When an isolated pair of neutral Ar and Y atoms (lowest electronic state found, relative to the separate atoms) is calculated with scalar-relativistic MP2 (remark: not checked against measurements), the interaction energy (0.8 Å apart) is 313.0 eV, the interaction energy (0.9 Å apart) is 207.2 eV, the interaction energy (1 Å apart) is 137.8 eV, the interaction energy (1.1 Å apart) is 94.04 eV, the interaction energy (1.2 Å apart) is 65.95 eV and the interaction energy (1.3 Å apart) is 45.91 eV.
When an O atom (bonded to 4 In at 2.13 to 2.19 Å) in a-InGaO (In:Ga = 3:1) (defect-free, quenched sample 3) is calculated with HSE06 on r2SCAN geometries (remark: such values missed their lab check; a learned potential made the glass), the quadrupole coupling C_Q of ¹⁷O is -1.53 MHz.
When the gas-phase dissociation Sn(OH)(Me-amd)⁺ → Sn(OH) + Me-amd⁺ (rearranged) (Me-amd: N,N'-dimethylacetamidinato) is calculated with ωB97M-V//ωB97X-D3(BJ) (remark: not checked against measurements), the dissociation energy at 0 K is 4.23 eV.
When an O atom (bonded to C, and to Ti of the surface) of intact adsorbed MeCHO on bare TiN(100) (coverage 0.86 per nm²) is calculated with PBEsol ΔSCF on r2SCAN+rVV10 geometries (remark: not checked against measurements), the core-level O 1s binding-energy shift (relative to O bonded to C in gaseous MeCHO, after adding the adsorbate-free surface's work function) is -5.05 eV.